Simulation summary

BaCaSi$_{4}$ in C222$_{1}$, orthorhombic, +0.75% biaxial strain parallel to (010) by DFT (PBEsol) -> density of states within about 0.4 eV of the Fermi level 0.237 states/eV per atom, energy relative to the unstrained cell 0.980 meV/atom, mean in-plane stress, positive in tension 0.938 GPa
BaHgAs in P6$_{3}$/mmc, hexagonal by PET-OMAD-S (machine-learned potential) (remark: without LO-TO splitting) -> top optical phonon 125 cm-1